First-principles data

| crystal | space group | case | method | result |
|---|---|---|---|---|
| NiPtO3 | R-3 | - | PBEsol+DMFT | largest lasting magnetic moment of any d shell in the paramagnetic regime 1.858 Bohr magnetons; maximum short-time (τ = 0) d-shell moment 1.906 Bohr magnetons |
| MgCd2Te3 | Cmc2_1 | [001] axis strained by -2.25%, remaining dimensions unchanged | MACE-MPA-0 (machine-learned potential) | strain energy per atom 3.446 meV/atom; σ_uniaxial (tensile > 0) -1.365 GPa |
| Li2BiSbSe4 | P2/m | - | PBEsol | lowest zone-center optical phonon frequency (negative if imaginary) 47.67 1/cm |
| Ga3AlNAs3 | Pmm2 | - | MACE-MPA-0 (machine-learned potential) | cell volume per atom 19.7 A^3/atom |